Calculated properties

Formula, Space group, Theory, Remark, Result
YZn3N3, P63/mmc, DFT (PBEsol), -, hole effective mass (harmonic mean over directions) 0.309 m_e; Hill shear modulus 87.64 GPa; Hill-averaged Young's modulus 221.6 GPa; elastic stiffness constant C11 297.5 GPa; elastic stiffness constant C12 113.0 GPa
ordered Ga0.6Al0.4As0.2Sb0.8, "Imm2, orthorhombic", AM05, doubtful: the gap is so narrow that the bands may be inverted, hole effective mass (harmonic mean over directions) 0.068 m_e
ordered AlAs0.5Sb0.5, "I-42d, tetragonal", DFT (PBEsol), -, hole effective mass (harmonic mean over directions) 0.232 m_e; Hill shear modulus 33.62 GPa; Hill-averaged Young's modulus 85.44 GPa; elastic stiffness constant C11 93.04 GPa; elastic stiffness constant C12 46.60 GPa; elastic stiffness constant C13 46.94 GPa
TaAl2AsO8, "Cmmm, orthorhombic", r2SCAN meta-GGA, -, hole effective mass (harmonic mean over directions) 1.631 m_e
LiZn2ScO4, I-42m, DFT (PBEsol), -, hole effective mass (harmonic mean over directions) 2.798 m_e; Hill shear modulus 32.64 GPa; Hill-averaged Young's modulus 88.89 GPa; elastic stiffness constant C11 123.4 GPa; elastic stiffness constant C12 97.41 GPa
LaBS3, "C2/m, monoclinic", r2SCAN+D3(BJ)-ATM+SOC, doubtful, hole effective mass (harmonic mean over directions) 0.703 m_e
Al2B4N5P, "R3, rhombohedral", N12, -, hole effective mass (harmonic mean over directions) 1.208 m_e
AgSbS2, Pnma, r2SCAN+D3(BJ), -, hole effective mass (harmonic mean over directions) 1.343 m_e
Pb3CdSnTe5, R3m, rev-vdW-DF2, -, hole effective mass (harmonic mean over directions) 0.156 m_e
SrPbWMoO8, I-4, DFT (PBEsol), -, hole effective mass (harmonic mean over directions) 2.072 m_e; Hill shear modulus 29.38 GPa; Hill-averaged Young's modulus 77.70 GPa; elastic stiffness constant C11 116.5 GPa; elastic stiffness constant C12 66.23 GPa
HgNa2BrCl3, "Amm2, orthorhombic", BEEF-vdW, doubtful, hole effective mass (harmonic mean over directions) 1.561 m_e
Cu2CdGeSSe3, Cm, LAK, -, hole effective mass (harmonic mean over directions) 0.273 m_e